r²SCAN gives C14 WBe2 a rigidity modulus of 185 GPa and a tensile modulus of 438 GPa.
r²SCAN predicts that Zr6CoBi2 (P-62m) has a theoretical band-gap energy of 0.0 eV.